Computed values

1. LiSnP [R-3m]: vdW-DF-cx crystallographic density Dx 4.23 g/cm³, formation energy ΔEcp relative to the most competing phases -1 meV atom⁻¹, D(EF) 0.07 per eV per atom
2. LaSnBi [Cmcm]: vdW-DF-cx crystallographic density Dx 8.57 g/cm³, formation energy ΔEcp relative to the most competing phases 3 meV atom⁻¹, D(EF) 0.40 per eV per atom
3. MgNi2Sn2 [Pmmn]: r2SCAN crystallographic density Dx 7.32 g/cm³, formation energy ΔEcp relative to the most competing phases 6 meV atom⁻¹, atomisation energy per atom 3.75 eV/atom, D(EF) 0.38 per eV per atom
4. Ba3Sc2O6 [I4/mmm]: r2SCAN crystallographic density Dx 5.38 g/cm³, formation energy ΔEcp relative to the most competing phases -11 meV atom⁻¹, atomisation energy per atom 6.16 eV/atom
5. La3InTe6 [Pnnm]: r2SCAN crystallographic density Dx 6.39 g/cm³, formation energy ΔEcp relative to the most competing phases 15 meV atom⁻¹, atomisation energy per atom 4.30 eV/atom
6. ZnSnAsP [I212121]: r2SCAN crystallographic density Dx 5.04 g/cm³, formation energy ΔEcp relative to the most competing phases 5 meV atom⁻¹, atomisation energy per atom 3.00 eV/atom
7. Rh13Pt3 [Amm2]: r2SCAN crystallographic density Dx 14.25 g/cm³, formation energy ΔEcp relative to the most competing phases 3 meV atom⁻¹, atomisation energy per atom 5.50 eV/atom, D(EF) 1.32 per eV per atom
8. Tm2Ni2Sn [P4/mbm]: r2SCAN crystallographic density Dx 10.13 g/cm³, formation energy ΔEcp relative to the most competing phases 18 meV atom⁻¹, D(EF) 0.54 per eV per atom
9. Tc2Fe3Ga3 [Immm]: r2SCAN crystallographic density Dx 8.94 g/cm³, formation energy ΔEcp relative to the most competing phases 164 meV atom⁻¹, atomisation energy per atom 4.40 eV/atom, D(EF) 0.71 per eV per atom
10. ordered PdSe0.5S0.5 [P-4]: r2SCAN+rVV10 crystallographic density Dx 7.29 g/cm³, atomisation energy per atom 4.08 eV/atom, D(EF) 0.026 per eV per atom
11. LiNdSb2 [P4/nmm]: r2SCAN crystallographic density Dx 6.35 g/cm³, formation energy ΔEcp relative to the most competing phases -17 meV atom⁻¹, D(EF) 0.23 per eV per atom
12. Nd3TmO6 [R-3]: r2SCAN crystallographic density Dx 7.06 g/cm³, formation energy ΔEcp relative to the most competing phases -7 meV atom⁻¹
13. AgHg2InS4 [Cm]: r2SCAN crystallographic density Dx 6.15 g/cm³, formation energy ΔEcp relative to the most competing phases 36 meV atom⁻¹, atomisation energy per atom 2.62 eV/atom
14. CsCu3TiSe4 [P2_1/m]: r2SCAN crystallographic density Dx 5.07 g/cm³, formation energy ΔEcp relative to the most competing phases -15 meV atom⁻¹, atomisation energy per atom 3.90 eV/atom
15. Sc2Zr3N4 [C2/m]: r2SCAN crystallographic density Dx 5.87 g/cm³, formation energy ΔEcp relative to the most competing phases 57 meV atom⁻¹, atomisation energy per atom 6.75 eV/atom, D(EF) 0.37 per eV per atom
16. SmZrF7 [P21]: r2SCAN crystallographic density Dx 4.27 g/cm³, formation energy ΔEcp relative to the most competing phases 27 meV atom⁻¹